Simulation summary

SrCa3La2Sb2O12 (P1, No. 1), (11-2) facet / r²SCAN / surface energy 1.25 J/m²
Zr6ON (R-3), (01-12) surface / r²SCAN / surface energy 1.95 J/m²